Computed values

Task: estimate the r2SCAN+rVV10 result for the ligand transfer O* + SF4 → O-SF3* + F*, which hands F to a top Si atom (originally bonded to 4 O) on amorphous SiO₂ with a free OH coverage of 1.4 per nm² (1.45 nm² cell) (remark: not checked against measurements; one patch of a glass that a learned potential made; the site is in a strained three-membered ring; the surface is metastable, as it has a lower form).
Answer: intrinsic activation energy (relative to the adsorbed reactant) 0.52 eV, energy of the TS referenced to the separated reactants -0.02 eV and overall barrier (largest rise from any state to a later one) 0.52 eV